rMS-RPBEl predicts that PdCu$_{2}$Sn$_{4}$ [R-3m] has a density of states within about 0.2 eV of the Fermi energy of 0.365 states/eV per atom.

PBEsol predicts that BaCaZn$_{2}$Sn$_{2}$ [P-3m1] has a formation energy from the elements of -0.55 eV/atom.

HSE12+SOC predicts that the (110) surface of RbAuC2 [P4/mmm] (12.6 Å film) has a calculated VBM–CBM gap of 3.00 eV.

HSE06 gives the (110) surface of V2Pt3 [I4/mmm] (5.7 Å film) (remark: doubtful: it includes the strain energy of another functional's geometry) a surface energy γ of 2.73 J/m².